First-principles data

crystal	space group	system	theory	remark	E_surf [J/m^2]
HgBiAs (11-20)	P3m1	thickness t = 10.2 Å	PBEsol	-	0.42
Li₄SrBi₂ (11-20)	R-3m	thickness t = 9.5 Å	HSE12+SOC	doubtful: it includes the strain energy of another functional's geometry	0.59